amorphous SiO2 surface with an OH density of 4.1 nm⁻², etch step (*O)2SiF(OH) + HF(g) + HF(g) → (*O)SiF2(OH) + *OH + HF(g) (HF breaking the Si-O back bond, with a second HF as the proton's relay), initial bond lengths at one Si site: Si–F 1.59 Å, Si–O 1.59, 1.61, 1.63 Å, cell area 1.45 nm² by rev-vdW-DF2//r²SCAN+rVV10 (remark: r2SCAN+rVV10 missed its lab check on barriers; one patch of a glass that a learned potential made; one site of one small amorphous model; the reference surface relaxed to a lower form; the surface is metastable, as it has a lower form) -> ΔE‡ relative to the adsorbed state 0.86 eV, ΔETS (relative to the separated reactants) -0.22 eV, transition-state energy relative to the adsorbed products 0.66 eV
otherwise H-covered Si(001)-2×1, reaction SiHCl* → Si* + HCl(g) (elimination from an adsorbed fragment; the group's Cl leaves with one of its own H atoms) bridging the two atoms of one dimer (Si and Si), 2.36 nm² cell by HSE06-D3(BJ)//r²SCAN+rVV10 with a CCSD(T) cluster correction (remark: not checked against measurements) -> reaction barrier 2.76 eV, energy barrier of the reverse surface reaction, from adsorbed products 0.48 eV